formula, symmetry, case, functional, remark, result
MgLa₃Al₂, "P3̄m1, trigonal", "(112̄0) slab, film thickness 8.0 Å", HSE06 hybrid DFT, -, calculated Eg 0.00 eV
BaPtGa₂, "R3̄m, rhombohedral", "(112̄0) slab, film thickness 8.6 Å", HSE06 hybrid DFT, -, workfunction 3.19 eV
Sr₅CaZn₄, "P4/mmm, tetragonal", "(110) slab, film thickness 5.4 Å", DFT-LDA, -, surface energy 0.79 J m⁻²
In₂BiSbTe₄, "P2/m, monoclinic", -, r2SCAN-L, -, calculated HOMO-LUMO gap 0.000 eV
MgZnSi₂O₆, "C2/c, monoclinic", "(001) slab, film thickness 7.4 Å", DFT (PBEsol), -, calculated Eg 2.55 eV
Pt₅NiGe₃, "Amm2, orthorhombic", -, r2SCAN meta-GGA, -, enthalpy of formation -0.36 eV per atom
PbSe₂ (lead diselenide), "I4/mcm, tetragonal", "Zr at the Pb position, 1 in every 8 substituted", HSE06 hybrid DFT, doubtful, ΔE_sub -1.29 eV
La2RhAl4Ge2, I4/mmm, -, r2SCAN meta-GGA, -, unit-cell edge length a 4.304 angstrom; unit-cell parameter c 20.29 angstrom; ρ 5.600 g cm⁻³; average distance from each atom to its closest neighbor 2.719 angstrom; minimum interatomic distance 2.525 angstrom